{"formula": "strontium copper iridium oxide (Sr3CuIrO6)", "sg": "C2/c", "case": "(11-1) surface plane, outermost layer Sr, subsurface Sr and 2 O, from the bulk band edges", "xc": "HSE06", "E_vac − E_CBM [eV]": 1.45}
{"formula": "Li2CaGeO4", "sg": "I-42m", "case": "(001) surface, ending in half a plane of Li over 2 O, from the bulk band edges", "xc": "HSE06", "E_vac − E_CBM [eV]": -0.02}
{"formula": "Rb2GeS3", "sg": "C2/m", "case": "(20-1) surface, ending in Rb over S, from the bulk band edges", "xc": "r2SCAN+rVV10", "E_vac − E_CBM [eV]": 2.04}
{"formula": "rubidium lithium molybdate", "sg": "Cc", "case": "(31-1) surface plane, outermost layer O, subsurface O, from the bulk band edges", "xc": "HSE06", "E_vac − E_CBM [eV]": 2.11}